Bi2OS2 (Cmme) by r2SCAN+D3(BJ) => lattice constant a 5.572 angstrom, length of lattice vector b 5.587 angstrom, lattice parameter c 13.91 angstrom